Computed values

Compound & Symmetry & System & Theory & Remark & Result \\
\hline
ScBi3S6 & R-3, #148 & - & HSE06 + spin-orbit coupling & - & intrinsic Seebeck coefficient at 900 K with DOS scattering -334 μV K⁻¹ \\
V2SrO6 & C2/m, #12 & molybdenum atom occupying a vanadium lattice site (Mo(V)) & r2SCAN with HSE06 band edges & The perfect crystal gains by a distortion that a defect or a carrier set off in another calculation, so it is probably unstable at 0 K, and these numbers are for the undistorted form & donor level (+/0) below E_c 0.77 eV \\